{"compound": "regular Si-Si bond near the SiO2/strained-Si0.75Ge0.25(001) interface (lattice-matched in plane to Si)", "system": "1.6 Å into the Si0.75Ge0.25 from interface 1, total charge 0, reaction: Si-Si + H2S → Si-SH + H-Si", "method": "HSE06 hybrid DFT", "remark": "one path at one site in one model; an end point may not be fully relaxed; the products have a lower arrangement; not checked against measurements", "energy of the final state relative to the neutral site alone and H2S in the gas [eV]": 2.08}